Computed values

| crystal | case | theory | remark | molecular adsorption energy (negative if bound) [eV] |
|---|---|---|---|---|
| beta-Si₃N₄ (0001) with 6.0 OH and 6.0 NH groups per nm² | H2 adsorbed on a full inhibitor layer of (dimethylamino)trimethylsilane (bound by SiMe3(NMe2) + H* → SiC3H9* + C2H7N; 2.0 per nm²), 1.50 nm² cell | optB88-vdW//r2SCAN+rVV10 | r2SCAN+rVV10 missed its lab check on layers' densities and losses; the slab has a lower form | -0.05 |
| model SiOCH: methylated a-SiO₂, 2.8 Si-CH₃ nm⁻², 1.4 OH nm⁻² | BCl3 adsorbed, 1.45 nm² cell | r2SCAN+rVV10 | not checked against measurements; one patch of a glass that a learned potential made; the slab may have a lower form | -0.46 |
| pristine TiN(100) | bis(ethylcyclopentadienyl)ruthenium adsorbed on a full inhibitor layer of thiophene (bound by thiophene → C4H3S* + ½ H2; 3.9 per nm²), less one molecule per cell,, 1.78 nm² cell | optB88-vdW//r2SCAN+rVV10 | not checked against measurements | -1.34 |
| bare W(110) surface | bis(cyclopentadienyl)dimethylhafnium adsorbed on a full inhibitor layer of bis(dimethylamino)dimethylsilane (bound by SiMe2(NMe2)2 → SiC4H12N* + C2H6N*; 1.3 per nm²), less one molecule per cell,, 1.48 nm² cell | rev-vdW-DF2//r2SCAN+rVV10 | not checked against measurements | -1.59 |
| bare Mo(110) surface | tricarbonyl(cycloheptatriene)molybdenum adsorbed on a full inhibitor layer of pyridine (bound by pyridine → C5H4N* + ½ H2; 4.6 per nm²), 1.54 nm² cell | optB88-vdW//r2SCAN+rVV10 | not checked against measurements | -0.73 |
| bare Ru(0001) | (2,4-dimethylpentadienyl)(ethylcyclopentadienyl)ruthenium adsorbed on a full inhibitor layer of (dimethylamino)trimethylsilane (bound by SiMe3(NMe2) → SiC5H14N* + ½ H2; 1.9 per nm²), less one molecule per cell,, 1.57 nm² cell | r2SCAN+rVV10 | not checked against measurements | -1.43 |
| amorphous HfO2 with 6.7 OH per nm² | tetrakis(ethylmethylamido)hafnium adsorbed on a full inhibitor layer of aniline (bound by aniline + OH* → C6H6N* + H2O; 4.2 per nm²), 1.19 nm² cell | r2SCAN+rVV10 | not checked against measurements; crowded by its periodic images; one patch of a glass that a learned potential made | -0.83 |
| bare Cu(100) surface | HfCl4 adsorbed on a full inhibitor layer of aniline (bound by aniline → C6H6N* + ½ H2; 3.9 per nm²), less one molecule per cell,, 1.01 nm² cell | r2SCAN+rVV10 | not checked against measurements; the inhibitors move aside, over an unknown barrier | -1.80 |